Computed values

calcium tin oxide CaSn2O4 (Imma) / r2SCAN+SOC / undoped Seebeck coefficient with scattering by density of states (900 K) -602 μV/K
CuP3O9 (Cc) / r2SCAN and HSE06 / elastic constant (C44) 50.6 GPa / elastic constant (C55) 54.5 GPa / elastic constant (C66) 65.0 GPa / elastic constant (C15) -15.0 GPa / elastic constant (C25) 1.3 GPa / elastic constant (C35) -3.6 GPa
potassium manganese chloride K2Mn3Cl8 (C2/m) / r2SCAN+U+rVV10 / energy above hull 25 meV/atom / density 2.52 g/cm³
mercury cadmium sulfide HgCdS2 (R3m) / HSE06+SOC / undoped conductivity over relaxation time (a, 600 K) 0.00012 ×10¹⁸ per Ω m s / undoped conductivity over relaxation time (a, 900 K) 0.0079 ×10¹⁸ per Ω m s / undoped conductivity over relaxation time (c, 600 K) 0.00010 ×10¹⁸ per Ω m s / undoped conductivity over relaxation time (c, 900 K) 0.0068 ×10¹⁸ per Ω m s
InAsSe3 (Cmc21) / r2SCAN and r2SCAN+rVV10 (remark: signs depend on the cell's orientation) / Pockels coefficient (r51) -17.3 pm/V / Pockels coefficient (r33) 8.68 pm/V / Pockels coefficient (r13) -4.38 pm/V / Pockels coefficient (r23) 2.41 pm/V / Pockels coefficient (r42) 1.77 pm/V
yttrium bismuth oxide Y3BiO7 (P-1), holes in the valence band / HSE06+SOC / highest power factor over relaxation time (300 K) 9.8 ×10¹⁰ W/(m K² s) / highest power factor over relaxation time (600 K) 14 ×10¹⁰ W/(m K² s) / highest power factor over relaxation time (900 K) 15 ×10¹⁰ W/(m K² s)
CrSnAsO6 (P42nm), calculated at 600 K / r2SCAN+U / cubic forces at classical thermal displacements percent of harmonic 16 / four phonon percent of heat carrying phonons scattering 6 / tunnelling percent of conductivity 5
titanium tin oxide Ti3SnO8 (Immm), electrons as charge carriers / HSE06+SOC / highest power factor over relaxation time (with a coefficient of at least 100 microvolt per K, 300 K) 10 ×10¹⁰ W/(m K² s)
Ni2GaSeS2 (P1) / r²SCAN (remark: without LO-TO splitting) / highest zone-center phonon frequency 368 cm-1
Mg2Sn3O8 (P63mc), electrons / r2SCAN+SOC / Seebeck coefficient at 600 K (doping 1e+18 per cm³) -433 μV/K / Seebeck coefficient at 600 K (doping 1e+19 per cm³) -240 μV/K / Seebeck coefficient at 600 K (doping 1e+20 per cm³) -84 μV/K
ScCoC2 (P4/nmm), electrons / r2SCAN+SOC (remark: The undoped crystal's own electrons and holes change the coefficient by 10 μV/K or more up to 10²¹ per cm³ at 300 K, up to 10²¹ at 600 K and up to 10²¹ at 900 K, and the second set's often at heavier doping and lower temperature too. Those values hang on the overlap, and on giving electrons and holes the same relaxation time. r2SCAN can close a real gap) / Seebeck coefficient at 900 K (doping 1e+18 per cm³) -14 μV/K / Seebeck coefficient at 900 K (doping 1e+19 per cm³) -14 μV/K / Seebeck coefficient at 900 K (doping 1e+20 per cm³) -14 μV/K / Seebeck coefficient at 900 K (doping 1e+21 per cm³) -20 μV/K
Bi2GeO5 (Cmc21) / r²SCAN / rms displacement at 298 K (Bi, a) 0.090 Å / rms displacement at 298 K (Bi, b) 0.087 Å / rms displacement at 298 K (Bi, c) 0.087 Å / rms displacement at 298 K (Ge, a) 0.071 Å / rms displacement at 298 K (Ge, b) 0.074 Å / rms displacement at 298 K (Ge, c) 0.075 Å
ScSnNbO6 (P42nm) / r²SCAN / largest Pockels coefficient 4.07 pm/V / largest n3r 48.3 pm/V / largest n3r over the permittivity along the field 1.94 pm/V
barium copper zirconium sulfide Ba2Cu2ZrS5 (C2/m), electrons as charge carriers / HSE06+SOC / Seebeck coefficient at 900 K (doping 1e+18 per cm³) -533 μV/K / Seebeck coefficient at 900 K (doping 1e+19 per cm³) -435 μV/K / Seebeck coefficient at 900 K (doping 1e+20 per cm³) -244 μV/K / Seebeck coefficient at 900 K (doping 1e+21 per cm³) -72 μV/K
orthorhombic Ba2P2O7 / r²SCAN / calculated band gap 5.9 eV
BaPdIrO6 (P312) / r²SCAN / percent change of axes for 1 percent of volume (a) 0.21 / percent change of axes for 1 percent of volume (c) 0.59
RbBa2(N3)5 (P2/c) / r²SCAN / mean on site force constant (Rb) 32 N/m / mean on site force constant (Ba) 79 N/m / mean on site force constant (N) 688 N/m
RbBe2P3O10 (C2/c), at 300 K / r²SCAN / lattice thermal conductivity within one 100 nm grain (a) 2.9 W/(m K) / lattice thermal conductivity within one 100 nm grain (b) 1.9 W/(m K) / lattice thermal conductivity within one 100 nm grain (c) 1.6 W/(m K)
bismuth tantalum oxide Bi3TaO7 (P-1), holes in the valence band / HSE06+SOC / Seebeck coefficient at 300 K (doping 1e+18 per cm³) 597 μV/K / Seebeck coefficient at 300 K (doping 1e+19 per cm³) 402 μV/K / Seebeck coefficient at 300 K (doping 1e+20 per cm³) 223 μV/K / Seebeck coefficient at 300 K (doping 1e+21 per cm³) 72 μV/K
barium zinc oxide BaZnO2 (P3121), electrons as charge carriers / HSE06+SOC / highest power factor over relaxation time (300 K) 2.6 ×10¹⁰ W/(m K² s) / highest power factor over relaxation time (600 K) 7.1 ×10¹⁰ W/(m K² s) / highest power factor over relaxation time (900 K) 13 ×10¹⁰ W/(m K² s)
MgZnTeSe (R3m), holes in the valence band / r2SCAN+SOC / highest power factor over relaxation time (300 K) 5.4 ×10¹⁰ W/(m K² s) / highest power factor over relaxation time (600 K) 12 ×10¹⁰ W/(m K² s) / highest power factor over relaxation time (900 K) 18 ×10¹⁰ W/(m K² s)
LiAuF6 (R-3), holes / HSE06+SOC (remark: The holes are so heavy that they may hop rather than move in bands, which the calculation assumes) / Seebeck coefficient at 600 K (doping 1e+18 per cm³) 851 μV/K / Seebeck coefficient at 600 K (doping 1e+19 per cm³) 653 μV/K / Seebeck coefficient at 600 K (doping 1e+20 per cm³) 454 μV/K / Seebeck coefficient at 600 K (doping 1e+21 per cm³) 254 μV/K
strontium zinc chromium oxide SrZnCr2O8 (R-3), calculated at 300 K / r²SCAN / median free path (heat carriers) 5.9 nm / median speed (heat carriers) 2.3 km/s / median lifetime (heat carriers) 2.1 ps
copper indium sulfide CuIn5S8 (F-43m) / r²SCAN / mean electronic permittivity 7.49
Ba5As2O2 (Ima2) / HSE06+SOC / undoped Seebeck coefficient (a, 900 K) -603 μV/K / undoped Seebeck coefficient (b, 900 K) -663 μV/K / undoped Seebeck coefficient (c, 900 K) -556 μV/K
silver gold selenide Ag3AuSe2 (R32) / r²SCAN (remark: without LO-TO splitting) / highest zone-center phonon frequency 202 cm-1
4H-Ge (P63/mmc) / r²SCAN / mean linear thermal expansion at 300 K 6.5 ppm/K / mean linear thermal expansion from 300 to 1000 K 7.1 ppm/K / fully quasi harmonic thermal expansion at 300 K 6.7 ppm/K / mean Gruneisen parameter at 300 K 0.82 / thermal pressure at 300 K 1.4 MPa/K / zero point swelling 0.39 % of volume; vs observed: Ge (Fd-3m): linear thermal expansion coefficient 5.8 10⁻⁶/K (300 K), Grüneisen parameter 0.77 (298 K, heat capacity taken from Debye model, expansion and bulk modulus)
cesium lithium iodide Cs2Li3I5 (C2/m) / r2SCAN+rVV10 / rms displacement along one axis at 0 K (Cs) 0.053 Å / rms displacement along one axis at 0 K (Li) 0.114 Å / rms displacement along one axis at 0 K (I) 0.054 Å
AgTeO3 (P21/m), electrons as charge carriers / r2SCAN+SOC / highest power factor over relaxation time (300 K) 6.9 ×10¹⁰ W/(m K² s) / highest power factor over relaxation time (600 K) 18 ×10¹⁰ W/(m K² s) / highest power factor over relaxation time (900 K) 28 ×10¹⁰ W/(m K² s)
intermetallic LaPtIn (P-62m) / r²SCAN / plasma energy 3.2 eV / root mean square Fermi speed 0.35 ×10⁶ m/s / states of both spins at Fermi level 0.79 per eV per atom / electron phonon coupling lambda 0.59 / transport electron phonon coupling 0.61 / phonon energy below which half of the transport coupling lies 9.6 meV
yttrium aluminum oxide YAlO3 (R-3c), calculated at 300 K / r²SCAN / lattice thermal conductivity 4.0 W/(m K) / isotopically pure lattice thermal conductivity 4.0 W/(m K) / lattice thermal conductivity in 100 nm grains 3.8 W/(m K) / lattice thermal diffusivity 1.3 mm²/s / isochoric heat capacity 2.97 MJ/(m³ K) / heat capacity weighted anharmonic linewidth percent of frequency 5.1; vs observed: YAlO3 (orthorhombic, Pnma): thermal conductivity 11 W/(m K)
Tl3PO4 (P63) / r²SCAN / energy above hull 0.0 meV/atom / cohesive energy 4.31 eV/atom / density 7.34 g/cm³ / formation energy with spin-orbit coupling -1.622 eV/atom